Calculated properties

When Mo₄CoGaSe₂S₆ (space group R3m) is calculated with PET-OMat-S (machine-learned potential), the modulus of rigidity (Hill average) is 43.71 GPa, the isotropic Young's modulus in the Voigt–Reuss–Hill (VRH) scheme is 116.3 GPa, the max. Γ phonon freq. (computed cell) is 508.6 cm^-1, the energy relative to the composition-weighted average of Mo₄CoGaS₈ and Mo₄CoGaSe₈ in their F4̄3m forms is 8.586 meV atom⁻¹, the Poisson's ratio (Voigt–Reuss–Hill average) is 0.330 and the polycrystalline longitudinal sound velocity is 5.529 km s⁻¹.

We ran PET-OMat-S (machine-learned potential) on SnSi₂Ge₃ (space group Pm) and found that its modulus of rigidity (Hill average) is 40.99 GPa, its isotropic Young's modulus in the Voigt–Reuss–Hill (VRH) scheme is 100.0 GPa, its Poisson's ratio (Voigt–Reuss–Hill average) is 0.220 and its theoretical Vickers hardness (Hv, empirical model) is 6.190 GPa.